HSE06 with spin-orbit coupling predicts that Bi₃AsTe₃ (P2₁/m) has a bandgap calculated using HSE06 with SOC of 0.00 eV and an E_inv (HSE06, negative for inverted bands) of 0.35 eV.